According to HSE06 ΔSCF, an Al atom (bonded to 1 O at 1.81 Å and 3 N at 1.90 to 1.93 Å; bonded to the added O; 1.3 Å into the Al0.25Ga0.75N from the interface at the N face (000-1) of Al0.25Ga0.75N) at an N dangling bond (backed by two Al and one Ga) with O in place of the N (charge 0; 1.0 Å into the Al0.25Ga0.75N from the interface at the N face (000-1) of Al0.25Ga0.75N) in a stack of Al0.25Ga0.75N capped with SiO2 on its polar surfaces (remark: atoms' shifts narrowly missed their lab check; one small model of the interface; the frozen core made Al's shifts 12% off in test molecules) has an Al 2p binding energy minus its average over interior sites of the Al0.25Ga0.75N without the defect of 0.78 eV.